SiH2I adsorbed on Si-terminated tetragonal WSi2(112) precovered with 6.4 Br per nm², 1.24 nm² cell | rev-vdW-DF2 (remark: the surface itself rearranges; the layer rearranges into a higher form than its reference, and a lower one may exist; the layer has a lower arrangement that the search missed) | shortest bond from adsorbate Si to surface Si: 2.38 Å | longest Si-H bond length within the adsorbate: 1.50 Å | Si-I bond length within the adsorbate: 2.50 Å
SiH2I on PF3-precovered (4.0 nm⁻²) Si-terminated tetragonal MoSi2(112), periodic surface cell of 1.24 square nanometres | rev-vdW-DF2 (remark: the surface itself rearranges; the layer rearranges into a lower form than its reference; an adsorbed state may be short-lived; the layer has a lower arrangement that the search missed; the search may have missed a lower arrangement of the layer) | shortest bond from adsorbate Si to surface Si: 2.37 Å | longest Si-H bond length within the adsorbate: 1.50 Å | Si-I bond length within the adsorbate: 2.47 Å
SiHI2 adsorbed on Si-terminated TaSi2(10-12) precovered with 9.2 Cl per nm², periodic surface cell of 1.53 square nanometres | rev-vdW-DF2 (remark: the surface itself rearranges; the layer rearranges into a higher form than its reference, and a lower one may exist; the layer has a lower arrangement that the search missed; may include a further rebuilding of the surface; the layer is metastable) | shortest bond from adsorbate Si to surface Si: 2.40 Å | longest I-Si bond length within the adsorbate: 2.47 Å | Si-H bond length within the adsorbate: 1.48 Å
atomic Si adsorbed on Ru/Si-terminated CsCl-type RuSi(110) precovered with 6.2 P per nm², periodic surface cell of 0.97 square nanometres | rev-vdW-DF2 | shortest bond from adsorbate Si to surface Si: 2.32 Å | shortest bond from adsorbate Si to surface Ru: 2.57 Å
SiHI2 adsorbed on Si-terminated PtSi(011) (axes b < a < c) precovered with 3.8 CH3 per nm², periodic surface cell of 1.58 square nanometres | rev-vdW-DF2 | shortest bond from adsorbate Si to surface Si: 2.35 Å | longest I-Si bond length within the adsorbate: 2.52 Å | Si-H bond length within the adsorbate: 1.49 Å